{"compound": "MnPd2Ag intermetallic", "space_group": "P4/mmm, no. 123", "system": "under 16 GPa", "method": "HSEsol", "theoretical band gap [eV]": 0.00}